DFT results

According to DFT-PBEsol, ZrTiAg (P4/nmm) has an average DOS within approximately ±0.4 eV of the Fermi level of 0.916 states/eV per atom, a Hill-averaged shear modulus GH of 43.40 GPa, a polycrystalline Young's modulus (Hill) of 116.1 GPa, an elastic modulus C11 of 148.4 GPa, an elastic modulus C12 of 110.0 GPa and an elastic modulus C13 of 91.50 GPa. At the PET-MAD-S 1.6+D3(BJ) (machine-learned potential) level, Y2In2SeS5 (Cm) shows a bulk modulus K of 37 GPa. According to DFT-r2SCAN, RuIr2Co (P4/mmm) has an average DOS within approximately ±0.2 eV of the Fermi level of 0.889 states/eV per atom, an average band velocity magnitude at EF of 4.821 10⁵ m/s, a spin polarization around the Fermi energy of -24.48 % and a max. atomic spin moment ms of 1.973 μ_B. According to DFT-r2SCAN, the (11-20) surface of InGa2N2As (P3m1) (3.6 Å film) has a CBM depth below vacuum of 3.4 eV. At the vdW-DF3-opt1 level, the (10-10) surface of Li4BaBi2 (R-3m) (7.0 Å film) (remark: doubtful: it includes the strain energy of another functional's geometry) shows a surface formation energy of 0.8 J/m2. According to LDA (VWN), Sr3PtAl2InSn2 (Amm2) has an average DOS within approximately ±0.4 eV of the Fermi level of 0.462 states/eV per atom. According to DFT (LDA), Hf2ZrTiSi8 (C222) has an average DOS within approximately ±0.4 eV of the Fermi level of 0.344 states/eV per atom. According to SevenNet-l3i5 (machine-learned potential), CdZn2S2Se (P63mc) has a ΔEf of -0.7 eV/atom. According to r²SCAN+D3(BJ)-ATM, MgCdSeTe (R3m) (remark: doubtful: it includes the strain energy of another functional's geometry) has a ΔEf of -0.9 eV/atom. According to rVV10, Hf2TaSn2Se10 (C2/m) has a ΔEf of -0.8 eV/atom. At the DFT (LDA) level, the (110) face of Li2CaGe (Fm-3m) (9.3 Å film) (remark: doubtful) shows a work function Φ of 3.2 eV. At the DFT-HSE06 level, the (010) surface of Ta2Ti3C5 (Immm) (6.5 Å film) (remark: doubtful: it includes the strain energy of another functional's geometry) shows a surface formation energy of 1.8 J/m2.